Computed values

Compound  Symmetry  Method  450 nm reflectance [%]  550 nm reflectance [%]  633 nm reflectance [%]  650 nm reflectance [%]
WV4Nb  F-43m, No. 216  r2SCAN  58  63  63  63
LaHfCo  P4/nmm  r2SCAN  57  52  56  56
Mg4AgAu3  R-3m  r2SCAN  86  87  86  85
In3Ag4MgBa2  P-4m2, No. 115  r2SCAN  58  66  65  65
PdLa2As  Cmcm, No. 63  r2SCAN+rVV10  37  40  37  38
AuRu4Ti5  P4/mmm, No. 123  r2SCAN  59  56  55  54
HoPd2Si2  I4/mmm  r2SCAN  42  52  59  59
SnAlTa6  Pm-3, No. 200  r2SCAN  54  58  56  56
Zn8Ag4Mg  Pmm2, No. 25  r2SCAN  68  62  72  74
Ba2Zn2In  Immm  r2SCAN  45  57  57  57
Ra  Im-3m  r2SCAN  60  67  56  56
Zn3Pt4Sc  I4/mmm, No. 139  r2SCAN  55  57  57  58
AlPd5Sc2  Pbam, No. 55  r2SCAN  55  54  53  52
BaYTl2  P4/mmm  r2SCAN  53  60  63  63
MgCa12Sr3  P4/mmm, No. 123  r2SCAN  65  76  79  79
La3As2S  Immm, No. 71  r2SCAN+rVV10  28  29  28  27
Ga2In2Ge  P4/mbm, No. 127  r2SCAN  84  84  85  85
BaScMg2  P4/mmm  r2SCAN  50  54  56  57
InZnZr3  P2_1/m, No. 11  r2SCAN  50  52  53  53
Ga3Au2La3  Cmcm, No. 63  r2SCAN  48  52  52  52
Sn8AlLa2  P4/mmm, No. 123  r2SCAN  67  72  73  74
Ni7ZnP2  I4/mmm  r2SCAN  54  58  59  60
ScZr4N5  I4/m  r2SCAN  65  90  93  93
Cu2ScY  P4/mmm, No. 123  r2SCAN  33  43  42  45